{"formula": "cubic KBH4", "sg": "F-43m", "case": "+2% uniaxial strain along [110], other dimensions held", "xc": "r²SCAN", "remark": "doubtful", "electron effective mass [m0]": 0.66}